Simulation summary

Task: estimate the GGA-PBEsol result for Ni-site Fe in Pt3Ni2CuAl6 (P2/m, No. 10) (1 out of 4) (remark: doubtful).
Answer: net spin moment of the cell 1.055 μB

Q: What does r2SCAN+rVV10 give for neutral C at an interstitial site in CoNi7 (P-6m2, No. 187) (24-atom host supercell) (remark: doubtful)?
A: The net spin moment of the cell is 17.97 μB.